Simulation summary

At the r2SCANh level, RuBaO<sub>4</sub> in I4<sub>1</sub>/amd, tetragonal shows a theoretical smallest direct gap of 2.251 eV, a maximum spin magnetic moment on a single atom of 1.110 Bohr magnetons and a median optical transition energy of 7.534 eV.